First-principles data

- Al2 Cl8 Yb1 [I4_1/acd]: r2SCAN+rVV10 shifted to the HSE06 gap threshold energy for direct absorption of 1 per micrometer 4.62 eV, computed blueshift of the absorption onset from the bandgap 0.76 eV, threshold energy for direct absorption of 10 per micrometer 4.92 eV, direct-transition absorption coefficient α(589 nm) 0.00 per μm, theoretical maximum power conversion efficiency of a 0.5 μm thick solar cell from direct absorption 0.0 %
- C9H14Cl2OTi [P2_1]: r2SCAN+rVV10 shifted to the HSE06 gap threshold energy for direct absorption of 1 per micrometer 3.99 eV, computed blueshift of the absorption onset from the bandgap 0.06 eV, threshold energy for direct absorption of 10 per micrometer 4.72 eV, direct-transition absorption coefficient α(589 nm) 0.00 per μm, theoretical maximum power conversion efficiency of a 0.5 μm thick solar cell from direct absorption 0.0 %
- Cs1 H5 N2 [Pnma]: r2SCAN shifted to the HSE06 gap threshold energy for direct absorption of 1 per micrometer 4.01 eV, computed blueshift of the absorption onset from the bandgap 0.08 eV, threshold energy for direct absorption of 10 per micrometer 5.57 eV, direct-transition absorption coefficient α(589 nm) 0.00 per μm, theoretical maximum power conversion efficiency of a 0.5 μm thick solar cell from direct absorption 0.0 %
- As2 Ba1 O6 Rb2 [C2/m]: r2SCAN shifted to the HSE06 gap threshold energy for direct absorption of 1 per micrometer 5.24 eV, computed blueshift of the absorption onset from the bandgap 0.00 eV, threshold energy for direct absorption of 10 per micrometer 5.37 eV, direct-transition absorption coefficient α(589 nm) 0.00 per μm, theoretical maximum power conversion efficiency of a 0.5 μm thick solar cell from direct absorption 0.0 %
- anhydrite (CaSO4): r2SCAN shifted to the HSE06 gap threshold energy for direct absorption of 1 per micrometer 8.95 eV, computed blueshift of the absorption onset from the bandgap 0.86 eV, threshold energy for direct absorption of 10 per micrometer 9.00 eV, direct-transition absorption coefficient α(589 nm) 0.00 per μm, theoretical maximum power conversion efficiency of a 0.5 μm thick solar cell from direct absorption 0.0 %
- Cl1 Na1 O2 Te1 [P2_1/m]: r2SCAN shifted to the HSE06 gap threshold energy for direct absorption of 1 per micrometer 4.67 eV, computed blueshift of the absorption onset from the bandgap 0.37 eV, threshold energy for direct absorption of 10 per micrometer 4.76 eV, direct-transition absorption coefficient α(589 nm) 0.00 per μm, theoretical maximum power conversion efficiency of a 0.5 μm thick solar cell from direct absorption 0.0 %
- TlGaCl4 [Pnma]: r2SCAN+rVV10 shifted to the HSE06 gap threshold energy for direct absorption of 1 per micrometer 5.58 eV, computed blueshift of the absorption onset from the bandgap 0.16 eV, threshold energy for direct absorption of 10 per micrometer 5.89 eV, direct-transition absorption coefficient α(589 nm) 0.00 per μm, theoretical maximum power conversion efficiency of a 0.5 μm thick solar cell from direct absorption 0.0 %
- Ca2 Np1 O6 Rb1 [R3]: r2SCAN shifted to the HSE06 gap with spin–orbit coupling threshold energy for direct absorption of 1 per micrometer 3.01 eV, computed blueshift of the absorption onset from the bandgap 0.01 eV, threshold energy for direct absorption of 10 per micrometer 4.28 eV, direct-transition absorption coefficient α(589 nm) 0.00 per μm, theoretical maximum power conversion efficiency of a 0.5 μm thick solar cell from direct absorption 3.8 %
- CH3NH3C4H5O6 [P1]: r2SCAN+rVV10 shifted to the HSE06 gap threshold energy for direct absorption of 1 per micrometer 6.30 eV, computed blueshift of the absorption onset from the bandgap 0.19 eV, threshold energy for direct absorption of 10 per micrometer 6.31 eV, direct-transition absorption coefficient α(589 nm) 0.00 per μm, theoretical maximum power conversion efficiency of a 0.5 μm thick solar cell from direct absorption 0.0 %
- As1 Cs1 Hg1 S3 [P2_1/c]: r2SCAN+rVV10 shifted to the HSE06 gap threshold energy for direct absorption of 1 per micrometer 2.92 eV, computed blueshift of the absorption onset from the bandgap 0.06 eV, threshold energy for direct absorption of 10 per micrometer 3.34 eV, direct-transition absorption coefficient α(589 nm) 0.00 per μm, theoretical maximum power conversion efficiency of a 0.5 μm thick solar cell from direct absorption 5.5 %
- As4 Br1 K1 O6 [P6/mmm]: r2SCAN+rVV10 shifted to the HSE06 gap threshold energy for direct absorption of 1 per micrometer 4.64 eV, computed blueshift of the absorption onset from the bandgap 0.32 eV, threshold energy for direct absorption of 10 per micrometer 4.69 eV, direct-transition absorption coefficient α(589 nm) 0.00 per μm, theoretical maximum power conversion efficiency of a 0.5 μm thick solar cell from direct absorption 0.0 %
- Br8 Ca3 K2 [C2/m]: r2SCAN+rVV10 shifted to the HSE06 gap threshold energy for direct absorption of 1 per micrometer 5.99 eV, computed blueshift of the absorption onset from the bandgap 0.14 eV, threshold energy for direct absorption of 10 per micrometer 6.45 eV, direct-transition absorption coefficient α(589 nm) 0.00 per μm, theoretical maximum power conversion efficiency of a 0.5 μm thick solar cell from direct absorption 0.0 %
- B2 O6 Pa1 Rb1 [C2/c]: r2SCAN shifted to the HSE06 gap threshold energy for direct absorption of 1 per micrometer 5.27 eV, computed blueshift of the absorption onset from the bandgap 0.11 eV, threshold energy for direct absorption of 10 per micrometer 5.70 eV, direct-transition absorption coefficient α(589 nm) 0.00 per μm, theoretical maximum power conversion efficiency of a 0.5 μm thick solar cell from direct absorption 0.0 %
- C18H10Cl2O2 [P-1]: r2SCAN+rVV10 shifted to the HSE06 gap threshold energy for direct absorption of 1 per micrometer 2.93 eV, computed blueshift of the absorption onset from the bandgap 0.01 eV, threshold energy for direct absorption of 10 per micrometer 3.83 eV, direct-transition absorption coefficient α(589 nm) 0.00 per μm, theoretical maximum power conversion efficiency of a 0.5 μm thick solar cell from direct absorption 5.1 %
- Mn1 Ra1 S2 [Cmcm]: r2SCAN+rVV10 shifted to the HSE06 gap threshold energy for direct absorption of 1 per micrometer 3.33 eV, computed blueshift of the absorption onset from the bandgap 0.36 eV, threshold energy for direct absorption of 10 per micrometer 3.78 eV, direct-transition absorption coefficient α(589 nm) 0.00 per μm, theoretical maximum power conversion efficiency of a 0.5 μm thick solar cell from direct absorption 2.3 %
- Ba3 O9 Pt2 Zr1 [P6_3/mmc]: r2SCAN shifted to the HSE06 gap threshold energy for direct absorption of 1 per micrometer 3.76 eV, computed blueshift of the absorption onset from the bandgap 0.06 eV, threshold energy for direct absorption of 10 per micrometer 4.28 eV, direct-transition absorption coefficient α(589 nm) 0.00 per μm, theoretical maximum power conversion efficiency of a 0.5 μm thick solar cell from direct absorption 0.4 %
- C7H10NO6P [P-1]: r2SCAN+rVV10 shifted to the HSE06 gap threshold energy for direct absorption of 1 per micrometer 4.74 eV, computed blueshift of the absorption onset from the bandgap 0.06 eV, threshold energy for direct absorption of 10 per micrometer 4.80 eV, direct-transition absorption coefficient α(589 nm) 0.00 per μm, theoretical maximum power conversion efficiency of a 0.5 μm thick solar cell from direct absorption 0.0 %
- Cs1 O4 Sb1 Ti1 [P2_1/m]: r2SCAN+rVV10 shifted to the HSE06 gap threshold energy for direct absorption of 1 per micrometer 4.42 eV, computed blueshift of the absorption onset from the bandgap 0.08 eV, threshold energy for direct absorption of 10 per micrometer 4.56 eV, direct-transition absorption coefficient α(589 nm) 0.00 per μm, theoretical maximum power conversion efficiency of a 0.5 μm thick solar cell from direct absorption 0.0 %
- La1 Na1 S1 Te1 [R-3m]: r2SCAN+rVV10 shifted to the HSE06 gap threshold energy for direct absorption of 1 per micrometer 3.64 eV, computed blueshift of the absorption onset from the bandgap 0.60 eV, threshold energy for direct absorption of 10 per micrometer 3.71 eV, direct-transition absorption coefficient α(589 nm) 0.00 per μm, theoretical maximum power conversion efficiency of a 0.5 μm thick solar cell from direct absorption 0.7 %
- AgMnCl3 [R-3]: r2SCAN+U shifted to the HSE06 gap threshold energy for direct absorption of 1 per micrometer 4.64 eV, computed blueshift of the absorption onset from the bandgap 0.62 eV, threshold energy for direct absorption of 10 per micrometer 5.15 eV, direct-transition absorption coefficient α(589 nm) 0.00 per μm, theoretical maximum power conversion efficiency of a 0.5 μm thick solar cell from direct absorption 0.0 %
- B2 F8 Pb1 [C2/m]: r2SCAN shifted to the HSE06 gap threshold energy for direct absorption of 1 per micrometer 8.01 eV, computed blueshift of the absorption onset from the bandgap 0.47 eV, threshold energy for direct absorption of 10 per micrometer 8.45 eV, direct-transition absorption coefficient α(589 nm) 0.00 per μm, theoretical maximum power conversion efficiency of a 0.5 μm thick solar cell from direct absorption 0.0 %
- La2(C4O4)(SO4)2·4H2O [P2_1/c]: r2SCAN+rVV10 shifted to the HSE06 gap threshold energy for direct absorption of 1 per micrometer 4.55 eV, computed blueshift of the absorption onset from the bandgap 0.09 eV, threshold energy for direct absorption of 10 per micrometer 4.97 eV, direct-transition absorption coefficient α(589 nm) 0.00 per μm, theoretical maximum power conversion efficiency of a 0.5 μm thick solar cell from direct absorption 0.0 %
- C2H6OSe [P-1]: r2SCAN+rVV10 shifted to the HSE06 gap threshold energy for direct absorption of 1 per micrometer 5.40 eV, computed blueshift of the absorption onset from the bandgap 0.25 eV, threshold energy for direct absorption of 10 per micrometer 5.86 eV, direct-transition absorption coefficient α(589 nm) 0.00 per μm, theoretical maximum power conversion efficiency of a 0.5 μm thick solar cell from direct absorption 0.0 %
- Ga4 O7 Sr1 [Pmn2_1]: r2SCAN shifted to the HSE06 gap threshold energy for direct absorption of 1 per micrometer 4.54 eV, computed blueshift of the absorption onset from the bandgap 0.08 eV, threshold energy for direct absorption of 10 per micrometer 5.23 eV, direct-transition absorption coefficient α(589 nm) 0.00 per μm, theoretical maximum power conversion efficiency of a 0.5 μm thick solar cell from direct absorption 0.0 %